First-principles data

When RuVO4 (Cmmm) is calculated with SevenNet-0 (machine-learned potential) (remark: doubtful: it relaxed to a cell whose proportions differ from the given one's by over 8%; without LO-TO splitting), the highest phonon wavenumber at q = 0 (without LO–TO splitting) is 619 cm⁻¹.